Simulation summary

We ran rev-vdW-DF2 on the reaction Rh(CH2CHCHCH2)(Cp)* + O* → Rh(CH2CHCHCH2)* + cyclo[CH(O)CHCHCHCH]* on Rh(211) precovered with 7.9 O per nm² (1.78 nm² cell) (remark: this method missed its lab check on clean surfaces' barriers; the layer rearranges into a higher form than its reference, and a lower one may exist; the surface itself rearranges; only an estimate, as no saddle converged) and found that its barrier height from the separately adsorbed reactants is 4.18 eV. When the step Ir(CH<sub>2</sub>CHCH<sub>2</sub>)* + H* ⟶ CH<sub>3</sub>CHCH<sub>2</sub>* + Ir* on the Ir(100) slab is calculated with rev-vdW-DF2 (remark: this method missed its lab check; the saddle is only one stage's, and another may be higher; DFT didn't follow the whole path; an earlier saddle may be higher), the barrier height from the separately adsorbed reactants is 1.12 eV.